Simulation summary

formula	system	functional	remark	result
initially bare monoclinic ZrO2(-111), after replacing 1.5 O per nm² by 2 Cl each	reaction O(surface) + Cl2(g) → 2 Cl(surface) + 1/2 O2(g), 1.33 nm² cell	HSE06//r2SCAN+rVV10	not checked against measurements	average ΔE of reaction over the coverage range from zero to the present coverage -1.30 eV
F/TiN(100) with 8.4 F atoms nm⁻² adsorbed on the originally clean surface	reaction 1/2 F2(g) → F(surface), surface unit cell of 0.71 nm²	rev-vdW-DF2//r2SCAN+rVV10	not checked against measurements	average ΔE of reaction over the coverage range from zero to the present coverage -4.06 eV; mean reaction energy between 5.6 nm⁻² and this coverage -3.78 eV
initially unpassivated molybdenum (100) surface with fluorine adsorbed to an areal density of 1.3 atoms/nm²	reaction 1/2 F2(g) → F(surface), surface unit cell of 0.79 nm²	RPBE//r2SCAN+rVV10	r2SCAN+rVV10 missed its lab check; a rebuilt layer, which a real surface needn't reach; r2SCAN+rVV10's magnetism here may be an artefact	average ΔE of reaction over the coverage range from zero to the present coverage -4.08 eV
initially bare Si0.5Ge0.5(100), with buckled dimers (p(2×2)), after adsorbing 13.1 F per nm²	reaction 1/2 F2(g) → F(surface), 1.23 nm² cell	HSE06//r2SCAN+rVV10	r2SCAN+rVV10 missed its lab check on metals; a rebuilt layer, which a real surface needn't reach; one random arrangement of the alloy	average ΔE of reaction over the coverage range from zero to the present coverage -4.27 eV; mean reaction energy between 9.8 nm⁻² and this coverage -3.88 eV
initially bare Au(100), after adsorbing 17.8 Br per nm²	reaction 1/2 Br2(g) → Br(surface), 1.34 nm² cell	r2SCAN+rVV10	this method missed its lab check; a rebuilt layer, which a real surface needn't reach	average ΔE of reaction over the coverage range from zero to the present coverage -0.73 eV; mean reaction energy between 11.9 nm⁻² and this coverage -0.37 eV
initially unpassivated palladium (111) surface with hydrogen adsorbed to an areal density of 15.3 atoms/nm²	reaction 1/2 H2(g) → H(surface), surface unit cell of 0.79 nm²	RPBE//r2SCAN+rVV10	r2SCAN+rVV10 missed its lab check; its electronic state is in doubt; r2SCAN+rVV10's magnetism here may be an artefact	average ΔE of reaction over the coverage range from zero to the present coverage -0.30 eV; mean reaction energy between 11.5 nm⁻² and this coverage -0.23 eV
initially unpassivated aluminum (110) surface with oxygen adsorbed to an areal density of 2.2 atoms/nm²	reaction H2O(g) → O(surface) + H2(g), surface unit cell of 0.90 nm²	r2SCAN+rVV10	this method missed its lab check	average ΔE of reaction over the coverage range from zero to the present coverage -1.88 eV
H/NiAl(110) with 17.3 H atoms nm⁻² adsorbed on the originally clean surface	reaction H(g) → H(surface), surface unit cell of 0.92 nm²	rev-vdW-DF2//r2SCAN+rVV10	r2SCAN+rVV10 missed its lab check	average ΔE of reaction over the coverage range from zero to the present coverage -2.55 eV
(101̄0)-oriented β-Si₃N₄ with HCl adsorbed on its bare surface to an areal density of 6.8 nm⁻²	reaction HCl(g) → HCl(surface, split or whole), surface unit cell of 1.32 nm²	(RPA+rSE)@PBEsol//r2SCAN+rVV10	not checked against measurements; a rebuilt layer, which a real surface needn't reach	average ΔE of reaction over the coverage range from zero to the present coverage -2.61 eV
initially bare amorphous HfO₂ surface after substitution of 2 Cl for each of 2.5 O atoms per nm²	reaction O(surface) + Cl2(g) → 2 Cl(surface) + 1/2 O2(g), surface unit cell of 1.20 nm²	rev-vdW-DF2//r2SCAN+rVV10	not checked against measurements; a rebuilt layer, which a real surface needn't reach; one patch of a glass that a learned potential made	average ΔE of reaction over the coverage range from zero to the present coverage -1.11 eV
Si(110), with one H on each top Si atom, after replacing 7.2 H per nm² by F	reaction H(surface) + HF(g) → F(surface) + H2(g), 1.25 nm² cell	rev-vdW-DF2//r2SCAN+rVV10	r2SCAN+rVV10 missed its lab check on metals	average ΔE of reaction over the coverage range from zero to the present coverage -0.94 eV; mean reaction energy between 4.8 nm⁻² and this coverage -0.87 eV
initially bare Ru(0001), after adsorbing 4.0 Cl per nm²	reaction HCl(g) → Cl(surface) + 1/2 H2(g), 0.76 nm² cell	RPBE//r2SCAN+rVV10	r2SCAN+rVV10 missed its lab check	average ΔE of reaction over the coverage range from zero to the present coverage -1.12 eV
initially clean anatase TiO₂(101) after substitution of 5.2 O atoms per nm², each by 2 F	reaction O(surface) + 2 HF(g) → 2 F(surface) + H2O(g), surface unit cell of 1.16 nm²	rev-vdW-DF2//r2SCAN+rVV10	not checked against measurements	average ΔE of reaction over the coverage range from zero to the present coverage -1.30 eV; mean reaction energy between 3.4 nm⁻² and this coverage -1.29 eV
initially bare (0001) surface of α-Al₂O₃ after O → 2 Br exchange at 2.9 O sites per nm²	reaction O(surface) + Br2(g) → 2 Br(surface) + 1/2 O2(g), surface unit cell of 1.37 nm²	rev-vdW-DF2//r2SCAN+rVV10	not checked against measurements; a rebuilt layer, which a real surface needn't reach	average ΔE of reaction over the coverage range from zero to the present coverage 0.00 eV
initially bare wurtzite ZnO(10-10), after replacing 0.7 O per nm² by 2 Br each	reaction O(surface) + 2 HBr(g) → 2 Br(surface) + H2O(g), 1.34 nm² cell	RPBE//r2SCAN+rVV10	not checked against measurements	average ΔE of reaction over the coverage range from zero to the present coverage -2.08 eV
initially bare Ge(100), with buckled dimers (p(2×2)), after adsorbing 7.8 F per nm²	reaction 1/2 F2(g) → F(surface), 1.28 nm² cell	rev-vdW-DF2//r2SCAN+rVV10	r2SCAN+rVV10 missed its lab check on metals; a rebuilt layer, which a real surface needn't reach	average ΔE of reaction over the coverage range from zero to the present coverage -3.42 eV; mean reaction energy between 6.2 nm⁻² and this coverage -3.33 eV